Relaxed structures from a DFT study of Si2Cl6 adsorbed on Ni/Si-terminated NiSi(111) precovered with 1.9 Me-amd per nm²

They can include metastable forms and reference structures, such as a clean host or a free molecule. Learned potentials proposed many of the starting structures, and made any amorphous part.

A slab (C12Cl6H27N6Ni56Si66), relaxed in rev-vdW-DF2 with the first 68 atoms held:
173
Lattice="12.7812 0 0 -2.3901 12.0786 0 0 0 30" pbc="T T F"
Si 12.391 1.375 6
Si 5.402 4.395 6
Si 11.196 7.415 6
Si 4.207 10.434 6
Ni 7.761 0.351 6.214
Ni 0.773 3.371 6.214
Ni 6.566 6.391 6.214
Ni -0.422 9.41 6.214
Si 2.795 2.331 6.349
Si 8.588 5.351 6.349
Si 1.6 8.37 6.349
Si 7.393 11.39 6.349
Si 8.068 2.721 6.425
Si 1.08 5.741 6.425
Si 6.873 8.76 6.425
Si -0.115 11.78 6.425
Ni 10.09 1.681 6.56
Ni 3.102 4.701 6.56
Ni 8.895 7.72 6.56
Ni 1.907 10.74 6.56
Si 5.46 0.657 6.774
Si 11.253 3.677 6.774
Si 4.265 6.697 6.774
Si 10.058 9.716 6.774
Ni 4.741 2.824 7.511
Ni 10.534 5.844 7.511
Ni 3.546 8.863 7.511
Ni 9.339 11.883 7.511
Ni 1.213 1.257 7.78
Ni 7.006 4.277 7.78
Ni 0.018 7.296 7.78
Ni 5.811 10.316 7.78
Si 7.483 0.404 8.517
Si 0.494 3.424 8.517
Si 6.288 6.444 8.517
Si -0.7 9.463 8.517
Ni 8.646 2.4 8.731
Ni 1.658 5.42 8.731
Ni 7.451 8.439 8.731
Ni 0.463 11.459 8.731
Si 10.668 1.36 8.866
Si 3.16 1.75 8.942
Si 3.68 4.38 8.866
Si 8.953 4.77 8.942
Si 9.473 7.399 8.866
Si 1.965 7.789 8.942
Si 2.485 10.419 8.866
Si 7.758 10.809 8.942
Ni 5.182 0.71 9.077
Ni 10.975 3.73 9.077
Ni 3.987 6.749 9.077
Ni 9.78 9.769 9.077
Si 6.345 2.706 9.291
Si -0.643 5.725 9.291
Si 5.15 8.745 9.291
Si -1.838 11.765 9.291
Ni -0.166 1.853 10.028
Ni 5.627 4.873 10.028
Ni -1.362 7.892 10.028
Ni 4.432 10.912 10.028
Ni 9.087 0.286 10.296
Ni 2.099 3.306 10.296
Ni 7.892 6.325 10.296
Ni 0.904 9.345 10.296
Si 8.368 2.453 11.033
Si 1.38 5.472 11.033
Si 7.173 8.492 11.033
Si 0.185 11.512 11.033
Ni 3.738 1.447 11.241
Ni 8.336 10.475 11.218
Ni 9.531 4.466 11.251
Ni 2.534 7.494 11.287
Si 5.751 0.376 11.399
Si 11.512 3.385 11.408
Si 4.529 6.407 11.415
Si 10.372 9.426 11.428
Si 2.876 9.828 11.426
Si 11.016 0.772 11.471
Si 4.036 3.805 11.458
Si 9.849 6.802 11.499
Ni 6.041 2.731 11.556
Ni -0.915 5.743 11.606
Ni 4.907 8.757 11.573
Ni -2.12 11.786 11.579
Si 1.461 1.698 11.73
Si 7.266 4.717 11.738
Si 0.238 7.772 11.769
Si 6.043 10.808 11.767
Ni 0.644 3.878 12.581
Ni 6.457 6.904 12.569
Ni -0.472 9.966 12.62
Ni 7.606 0.911 12.658
Ni 2.925 5.33 12.847
Ni 8.727 8.366 12.832
Ni 1.79 11.383 12.778
Ni 9.932 2.321 12.866
Si 3.395 1.331 13.636
Ni 3.471 9.342 13.607
Si 7.957 10.418 13.595
Ni 11.481 0.412 13.693
Ni 4.463 3.422 13.705
Si 9.196 4.401 13.658
Si 2.158 7.369 13.671
Ni 10.383 6.46 13.754
Ni 1.069 1.48 13.873
Si 6.478 2.448 13.882
Ni 6.852 4.641 13.871
Ni 5.631 10.775 13.938
Si 11.898 2.68 14
Si -0.149 5.566 14.018
Si 4.865 5.727 14.023
Ni -0.105 7.802 13.964
Si 5.704 8.556 13.981
Si 10.673 8.844 13.986
Si -1.805 11.339 13.984
Si 2.232 3.579 14.216
Si 8.1 6.633 14.223
Si 1.298 9.703 14.227
Si 3.551 11.616 14.165
Si 9.299 0.54 14.264
N 11.945 3.456 15.579
N 4.93 6.566 15.575
C 0.163 4.551 15.714
C 5.993 7.606 15.695
N 1.537 4.011 15.77
N 7.335 7.003 15.765
N 3.046 11.853 15.942
N 1.217 10.344 15.961
H 7.287 0.699 16.239
H 3.184 5.665 16.288
H -0.22 8.855 16.268
H 10.362 2.339 16.355
H 10.127 4.098 16.502
C 3.84 6.514 16.534
H 3.21 7.429 16.509
C 1.968 11.31 16.53
C 10.885 3.289 16.555
H 4.785 9.077 16.748
C 6.318 0.625 16.754
H 2.886 2.818 16.842
H -1.105 5.941 16.804
H 6.539 9.345 16.831
C 0.131 9.773 16.768
H -0.728 10.461 16.833
H 5.913 1.644 16.87
C -0.112 5.474 16.898
H 8.605 5.749 16.868
H 0.639 6.279 16.898
C 5.758 8.572 16.855
C 1.899 3.286 16.985
C 7.62 6.229 16.968
H 6.863 5.436 17.129
H 1.17 2.484 17.216
Cl 9.55 9.081 17.324
H 11.28 3.247 17.583
H 4.213 6.381 17.564
H 6.504 0.179 17.743
H 5.788 8.074 17.838
H 0.472 9.505 17.777
H 1.971 3.96 17.856
H -0.063 4.955 17.869
H 7.651 6.869 17.866
C 1.561 11.802 17.897
H 0.467 11.858 17.97
H 4.355 0.718 18.099
H 1.909 11.122 18.693
Si 9.639 9.377 19.338
Cl -2.135 11.123 19.748
Cl 9.968 5.813 19.826
Cl -0.022 7.638 19.929
Cl 7.745 9.498 20.121
Si 10.761 7.612 20.402
Cl 10.561 7.827 22.431

A slab (C12H27N6Ni56Si64), relaxed in rev-vdW-DF2 with the first 68 atoms held:
165
Lattice="12.7812 0 0 -2.3901 12.0786 0 0 0 30" pbc="T T F"
Si 12.391 1.375 6
Si 5.402 4.395 6
Si 11.195 7.415 6
Si 4.207 10.434 6
Ni 7.761 0.351 6.214
Ni 0.773 3.371 6.214
Ni 6.566 6.391 6.214
Ni -0.422 9.41 6.214
Si 2.795 2.331 6.349
Si 8.588 5.351 6.349
Si 1.6 8.37 6.349
Si 7.393 11.39 6.349
Si 8.068 2.721 6.425
Si 1.08 5.741 6.425
Si 6.873 8.76 6.425
Si -0.115 11.78 6.425
Ni 10.09 1.681 6.56
Ni 3.102 4.701 6.56
Ni 8.895 7.721 6.56
Ni 1.907 10.74 6.56
Si 5.46 0.657 6.774
Si 11.253 3.677 6.774
Si 4.265 6.697 6.774
Si 10.058 9.716 6.774
Ni 4.741 2.824 7.511
Ni 10.534 5.844 7.511
Ni 3.546 8.863 7.511
Ni 9.339 11.883 7.511
Ni 1.213 1.257 7.78
Ni 7.007 4.277 7.78
Ni 0.018 7.296 7.78
Ni 5.811 10.316 7.78
Si 7.483 0.404 8.517
Si 0.494 3.424 8.517
Si 6.288 6.443 8.517
Si -0.701 9.463 8.517
Ni 8.646 2.4 8.731
Ni 1.658 5.42 8.731
Ni 7.451 8.439 8.731
Ni 0.463 11.459 8.731
Si 10.668 1.36 8.866
Si 3.16 1.75 8.942
Si 3.68 4.379 8.866
Si 8.953 4.77 8.942
Si 9.473 7.399 8.866
Si 1.965 7.789 8.942
Si 2.485 10.419 8.866
Si 7.758 10.809 8.942
Ni 5.182 0.71 9.077
Ni 10.975 3.73 9.077
Ni 3.987 6.749 9.077
Ni 9.78 9.769 9.077
Si 6.345 2.706 9.291
Si -0.643 5.725 9.291
Si 5.15 8.745 9.291
Si -1.838 11.765 9.291
Ni -0.167 1.853 10.028
Ni 5.627 4.873 10.028
Ni -1.362 7.892 10.028
Ni 4.432 10.912 10.028
Ni 9.087 0.286 10.296
Ni 2.099 3.305 10.296
Ni 7.892 6.325 10.296
Ni 0.903 9.345 10.296
Si 8.368 2.453 11.033
Si 1.38 5.472 11.033
Si 7.173 8.492 11.033
Si 0.185 11.512 11.033
Ni 3.737 1.447 11.241
Ni 8.334 10.476 11.216
Ni 9.53 4.466 11.251
Ni 2.534 7.494 11.288
Si 5.749 0.373 11.403
Si 11.512 3.386 11.407
Si 4.531 6.407 11.417
Si 10.373 9.428 11.428
Si 2.876 9.827 11.428
Si 11.015 0.772 11.469
Si 4.035 3.805 11.459
Si 9.85 6.802 11.495
Ni 6.039 2.728 11.554
Ni -0.914 5.743 11.605
Ni 4.907 8.756 11.575
Ni -2.121 11.787 11.579
Si 1.462 1.697 11.729
Si 7.263 4.717 11.744
Si 0.238 7.772 11.767
Si 6.04 10.81 11.769
Ni 0.646 3.878 12.58
Ni 6.458 6.906 12.573
Ni -0.475 9.965 12.618
Ni 7.606 0.913 12.653
Ni 8.732 8.373 12.82
Ni 1.785 11.379 12.781
Ni 9.934 2.323 12.865
Ni 2.929 5.332 12.851
Si 3.398 1.333 13.636
Ni 3.467 9.337 13.612
Si 7.952 10.42 13.591
Ni 11.478 0.413 13.691
Ni 4.467 3.425 13.707
Si 9.202 4.403 13.657
Ni 10.389 6.463 13.748
Si 2.156 7.366 13.673
Ni 1.071 1.478 13.872
Si 6.486 2.456 13.877
Ni 6.863 4.65 13.884
Ni 5.624 10.78 13.942
Si 11.901 2.681 13.997
Si -0.143 5.564 14.019
Si 4.873 5.731 14.028
Ni -0.111 7.799 13.959
Si 5.7 8.559 13.983
Si 10.668 8.847 14.001
Si -1.808 11.338 13.985
Si 2.235 3.578 14.214
Si 8.113 6.642 14.21
Si 1.288 9.694 14.228
Si 3.537 11.606 14.175
Si 9.295 0.543 14.263
N 11.95 3.453 15.578
N 4.96 6.56 15.589
C 0.168 4.549 15.715
N 7.367 7.039 15.745
C 6.015 7.614 15.698
N 1.542 4.01 15.769
N 3.012 11.843 15.949
N 1.201 10.31 15.973
H 7.235 0.723 16.247
H 3.206 5.671 16.295
H -0.165 8.76 16.285
H 10.371 2.329 16.352
C 10.884 3.285 16.547
H 10.118 4.086 16.482
C 3.86 6.522 16.538
H 3.232 7.437 16.494
C 1.942 11.286 16.539
H 4.817 9.092 16.75
C 6.264 0.64 16.757
H 2.892 2.814 16.834
H -1.099 5.936 16.808
H 6.573 9.341 16.846
C 0.16 9.679 16.797
H 5.841 1.654 16.855
C -0.108 5.468 16.902
H 8.77 5.954 16.856
H 0.646 6.27 16.905
C 5.782 8.576 16.861
H -0.73 10.324 16.903
C 1.905 3.281 16.981
C 7.815 6.477 17.012
H 1.177 2.479 17.212
H 7.086 5.745 17.41
H 11.271 3.254 17.578
H 4.221 6.399 17.574
H 6.45 0.212 17.753
H 7.983 7.258 17.774
H 5.8 8.072 17.841
H 0.543 9.403 17.791
H 1.981 3.953 17.854
H -0.059 4.944 17.871
C 1.537 11.774 17.908
H 0.445 11.764 18.009
H 4.273 0.718 18.08
H 1.951 11.136 18.706
